single gas-phase pair of neutral S and Rb atoms, lowest electronic state found, relative to the separate atoms
functional: scalar-relativistic MP2
remark: not checked against measurements
energy relative to the separated atoms at R = 0.2 Å: 10960.6 eV
energy relative to the separated atoms at R = 0.25 Å: 6725.5 eV
energy relative to the separated atoms at R = 0.3 Å: 4379.2 eV
energy relative to the separated atoms at R = 0.35 Å: 3015.3 eV
energy relative to the separated atoms at R = 0.4 Å: 2177.1 eV
energy relative to the separated atoms at R = 0.45 Å: 1608.9 eV

Si(100)-(2×1), with one H on each dimer atom, reaction Si-H* + Ru(cymene)(chd) → Si-Ru(cymene)(chd·H)* (Ru(cymene)(chd) = (1,3-cyclohexadiene)(p-cymene)ruthenium), 1.18 nm² cell, gas at 10 Pa
functional: transition-state theory on HSE06-D3(BJ)//r2SCAN+rVV10
remark: r2SCAN+rVV10 missed its lab check on sticking probabilities; a lower path may exist; crowded by its periodic images; the path runs on past a lower product; the product can fall back, so it assumes a further step that takes 1 s; the saddle covers only part of the step; with estimated vibrations
log10 of the net rate per site in s⁻¹ at 150 °C, ignoring competing reactions: -10.2
log10 of the net rate per site in s⁻¹ at 250 °C, ignoring competing reactions: -8.4
log10 of the net rate per site in s⁻¹ at 350 °C, ignoring competing reactions: -7.3
log10 of the net rate per site in s⁻¹ at 450 °C, ignoring competing reactions: -7.5

clean Si0.75Ge0.25(001)-2×1, band of the Si-H stretch of SiH2 bonded to two Si (2 modes per cell) at the reacting site after the step Si2H6(g) → Si2H5* + H* (at the two atoms of one dimer (bare Si and bare Si)), 2.4 nm² cell
functional: DFT (PBEsol)
remark: not checked against measurements; the product may have lower forms; rough, from few k-points
integrated IR absorption intensity per cell, summed over both in-plane polarisations: 83 km/mol

In-doped wurtzite AlN with In on 16.7% of cation sites, (0001) film at -1% biaxial strain, one quasi-random Al40In8N48 cell, uniform polarization reversal through the layered hexagonal structure
functional: r2SCAN+rVV10
remark: not checked against measurements
switching barrier E_b: 585.4 meV per formula unit
energy of the switched state relative to the initial state, with the dopant sites unchanged: 0.4 meV per formula unit
P_sp (half the switching charge along c): 135.1 μC cm⁻²

bare Pt(111), reaction Hf(NMe2)4 → C8H23HfN4* + H* (by C-H scission; Hf(NMe2)4 = tetrakis(dimethylamido)hafnium) at a full inhibitor layer of (dimethylamino)trimethylsilane (bound by SiMe3(NMe2) → SiC5H14N* + ½ H2; 1.8 per nm²), less one molecule per cell,, 1.67 nm² cell
functional: optB88-vdW//r2SCAN+rVV10
remark: not checked against measurements
apparent barrier (transition state vs. separated reactants): -2.19 eV
energy barrier with respect to the adsorbed state: 0.72 eV
change in transition-state energy due to the inhibitor (inhibited − uninhibited, most favorable site on each): 0.73 eV
ΔE_r for forming the adsorbed products from the non-interacting reactants: -2.84 eV

orthorhombic Hf1 Si2(010) surface (Cmcm), C49 structure, axes c < a < b, 21.9 Å slab, with a stepped cut in a cell of 3.64 × 7.31 Å, on one of the slab's two faces, for the Si atom 1.73 Å below the outermost atom
functional: r2SCAN meta-GGA
partial charge from Bader analysis: -0.91 e
minimum Si-Si distance: 2.487 Å

β-Si₃N₄, germanium substituting for silicon next to carbon substituting for silicon (Ge_Si–C_Si), charge -2, C1 symmetry, local vibrational mode: the highest of 2 found about its light atoms, in a phonon gap
functional: HSE06 at r2SCAN's lattice
remark: its lab check passed, but had no case like this; further local modes may be missing; may lie within the host's longitudinal optical band
ν_harm: 784 cm^-1

vacuum-separated Hf₀.₅Zr₀.₅O₂ (112) slab containing 8 cation planes and constructed from the tetragonal structure (space group P42/nmc), indexed on a 3.6 × 3.6 × 5.2 Å cell, Hf and Zr in alternate planes, with 1 H2O taken up on each face per 37 Å² cell
functional: r2SCAN+rVV10
remark: not checked against measurements; it may have no barrier to the lower form; sensitive to the arrangement of H; only metastable
cation sublattice layer spacing L1–L2 (L1 at the face with the higher vacuum level E_vac): 1.660 Å
cation sublattice layer spacing L2–L3 (L1 at the face with the higher vacuum level E_vac): 1.879 Å
cation sublattice layer spacing L3–L4 (L1 at the face with the higher vacuum level E_vac): 1.819 Å
cation sublattice layer spacing L4–L5 (L1 at the face with the higher vacuum level E_vac): 1.790 Å
cation sublattice layer spacing L5–L6 (L1 at the face with the higher vacuum level E_vac): 1.819 Å
cation sublattice layer spacing L6–L7 (L1 at the face with the higher vacuum level E_vac): 1.862 Å

gas-phase reaction SiMe3Cl + H2O → SiMe3(OH) + HCl
functional: r2SCAN-D4//PBE0-D3(BJ)
reaction enthalpy at 298 K: 10.8 kJ/mol

amorphous gallium zinc oxide (1:1 Ga:Zn) with one O replaced by N, at an O site originally bonded to Ga at 1.79 Å, Zn at 1.90 Å, Zn at 1.95 Å
functional: HISS
remark: a learned potential made the glass; not checked against measurements, and a related check on crystals missed; one site in one model; includes a lasting rearrangement of the glass
(+/-) thermodynamic transition level below the conduction band edge: 1.60 eV
(+/-) thermodynamic transition level above the valence band edge: 2.16 eV

*CH₂C(O)O → *CHC(O)O + *H over Mo(321)
functional: rev-vdW-DF2
remark: this method missed its lab check
transition-state energy relative to the adsorbed reactant: 0.58 eV

non-crystalline In–Ga–Zn oxide with [In]:[Ga]:[Zn] = 3:1:2, O atom (bonded to 1 In, 1 Ga and 2 Zn at 2.01 to 2.29 Å), defect-free, quenched sample 1
functional: LAK on r2SCAN geometries
remark: such values missed their lab check; a learned potential made the glass
¹⁷O QCC (C_Q): 1.95 MHz

gaseous IrI(CO)2⁻, doublet, anion of: dicarbonyliodoiridium
functional: ωB97X-D3(BJ)
Hirshfeld partial charge on iridium: -0.15 e
Hirshfeld partial charge on iodine: -0.43 e
lowest CO ligand charge (Hirshfeld): -0.22 e
highest q_Hirshfeld among the carbonyl ligands: -0.20 e
Hirshfeld N_α − N_β for the Ir atom: 0.56
Hirshfeld N_α − N_β for the I atom: 0.11

tetragonal Mg1 P1 Pt5 (P4/mmm), r2SCAN structure
functional: r2SCAN + Boltzmann transport with a constant relaxation time
remark: this method missed its lab check on Hall coefficients for a constant mean free path
weak-field ordinary Hall coefficient at 295 K with the magnetic field along the a axis: 5.05 ×10⁻¹⁰ m³/C
ordinary part of the weak-field Hall coefficient at 295 K for H//c (R_H < 0 if electron-like): 0.934 ×10⁻¹⁰ m³/C
low-field ordinary Hall constant at 295 K, averaged over field directions (positive if hole-like): 3.68 ×10⁻¹⁰ m³/C

AlN(101̄0) with adsorbed NH₂ (one per top Al) and H (one per top N), reaction N-H* + AlEt3 → N-AlEt2* + C2H6 (first ligand exchange), 0.93 nm² cell
functional: transition-state theory on r2SCAN+rVV10
remark: this method missed its lab check on barriers
log k (base 10, s⁻¹) referenced to the adsorbed state, T = 100 °C: -1.2
log k (base 10, s⁻¹) referenced to the adsorbed state, T = 200 °C: 1.6
log k (base 10, s⁻¹) referenced to the adsorbed state, T = 300 °C: 3.4
log k (base 10, s⁻¹) referenced to the adsorbed state, T = 400 °C: 4.6

gas-phase dissociative electron attachment e⁻ + BMeI → BI⁻ + CH3
functional: ωB97M-V//ωB97X-D3(BJ)
remark: not checked against measurements
thermodynamic energy threshold E_thr at 0 K: 2.42 eV